Computed values

LiInAs2O7 (space group No. 5) was studied in DFT (r2SCAN), where its electron mass 19° off the [10−1] direction equals 0.35 m_0, its effective mass of electrons in the [101] direction equals 0.40 m_0 and its effective mass of electrons along the crystallographic b axis equals 0.40 m_0. Within r2SCAN+U, Zn2VWO6 (space group No. 14) is found to have an effective mass of electrons along the crystallographic b axis of 1.3 m_0, an effective mass m_n* for electrons 3° away from the a axis of 1.4 m_0 and an electron effective mass at 3° from c* of 13 m_0. Within r2SCAN+rVV10, C8H9NO5S (space group No. 2) is found to have an effective mass of electrons at an angle of 13° to the normal of the (100) plane of 1.7 m_0, an electron mass 9° off the c-axis of 3.6 m_0 and a m_e* at 16° from b of 4.5 m_0. Sr6ZnIr2O12 (space group No. 12) was studied in DFT (r2SCAN), where its effective mass of electrons along the crystallographic b axis equals 1.3 m_0 and its electron effective mass along a equals 1.6 m_0. BaZrSe3 (space group No. 62) was studied in r2SCAN+rVV10, where its effective mass of electrons along the crystallographic b axis equals 0.23 m_0, its electron effective mass along a equals 0.49 m_0 and its electron m* (∥ c) equals 0.53 m_0. Ba6Gd2W3O18 (space group No. 166) was studied in DFT (r2SCAN), where its electron effective mass in the ab plane equals 1.2 m_0. Rb4EuBr6 (space group No. 167) was studied in r2SCAN+rVV10, where its electron effective mass in the ab plane equals 0.39 m_0 and its electron m* (∥ c) equals 0.35 m_0. ZnAlCrO4 (space group No. 74) was studied in r2SCAN+U, where its effective mass of electrons along the crystallographic b axis equals 1.1 m_0, its electron effective mass along a equals 1.6 m_0 and its electron m* (∥ c) equals 1.8 m_0. NaCa3RuO6 (space group R-3c) was studied in DFT (r2SCAN), where its electron effective mass in the ab plane equals 8.9 m_0 and its electron m* (∥ c) equals 10 m_0. Within r2SCAN+rVV10, C10H6Br6HgN2 (space group No. 12) is found to have an electron effective mass at 19° from c* of 2.5 m_0, an effective mass m_n* for electrons 19° away from the a axis of 3.8 m_0 and an effective mass of electrons along the crystallographic b axis of 4.9 m_0. Within DFT (r2SCAN), SrAg2ZnF8 (space group P-1) is found to have an electron mass 7° off the [11−1] direction of 6.0 m_0, an electron mass 14° off the [1−10] direction of 14 m_0 and an electron mass 25° off the [111] direction of 41 m_0. Within r2SCAN+U, CaTiW(PO4)3 (space group No. 9) is found to have an electron effective mass along a of 7.6 m_0, an electron effective mass perpendicular to the ab plane of 10 m_0 and an effective mass of electrons along the crystallographic b axis of 21 m_0. C7H5N3O (space group P21/c) was studied in r2SCAN+rVV10, where its electron m* (∥ c) equals 1.9 m_0, its electron effective mass perpendicular to the bc plane equals 2.4 m_0 and its effective mass of electrons along the crystallographic b axis equals 2.8 m_0. Within DFT (r2SCAN), TlCu3S2 (space group No. 12) is found to have an effective mass of electrons at an angle of 9° to the normal of the (100) plane of 0.33 m_0, an effective mass of electrons along the crystallographic b axis of 0.38 m_0 and an electron mass 9° off the c-axis of 1.0 m_0. NaAg2YCl6 (space group No. 146) was studied in r2SCAN+rVV10, where its electron effective mass in the ab plane equals 0.44 m_0 and its electron m* (∥ c) equals 0.48 m_0. Within r2SCAN+U, Mn2SiF8 (space group No. 12) is found to have an electron mass 27° off the [101] direction of 0.53 m_0, an effective mass of electrons along the crystallographic b axis of 0.55 m_0 and an electron mass 12° off the [10−1] direction of 0.57 m_0. Within r2SCAN+rVV10, C8H12Br2N5ORe (space group No. 2) is found to have an electron effective mass along a of 6.4 m_0 and an electron effective mass at 6° from c* of 28 m_0. K2Mg2TeO6 (space group No. 12) was studied in DFT (r2SCAN), where its effective mass m_n* for electrons 5° away from the a axis equals 0.47 m_0, its effective mass of electrons along the crystallographic b axis equals 0.49 m_0 and its electron effective mass at 5° from c* equals 0.65 m_0. Within DFT (r2SCAN), K3Li2PbF9 (space group No. 164) is found to have an electron effective mass in the ab plane of 1.1 m_0 and an electron m* (∥ c) of 2.2 m_0. CdNpVO6 (space group No. 15) was studied in DFT (r2SCAN), where its effective mass m_n* for electrons 23° away from the a axis equals 1.2 m_0, its effective mass of electrons in the [101] direction equals 1.9 m_0 and its effective mass of electrons along the crystallographic b axis equals 3.2 m_0. Within DFT (r2SCAN), RbCuRuF6 (space group No. 15) is found to have an electron m* (∥ c) of 9.2 m_0. Bi2OS2 (space group No. 72) was studied in r2SCAN+rVV10, where its electron effective mass along a equals 0.19 m_0, its effective mass of electrons along the crystallographic b axis equals 0.57 m_0 and its electron m* (∥ c) equals 0.69 m_0. Sc2SeS2 (space group No. 71) was studied in DFT (r2SCAN), where its electron effective mass along a equals 0.27 m_0, its electron m* (∥ c) equals 0.76 m_0 and its effective mass of electrons along the crystallographic b axis equals 1.6 m_0. Within r2SCAN+U+rVV10, TlCrSn2Cl8 (space group P-1) is found to have an electron mass 5° off the [101] direction of 1.4 m_0, a conduction-band effective mass 2° off the ac-plane normal of 7.9 m_0 and an electron mass 10° off the [10−1] direction of 12 m_0.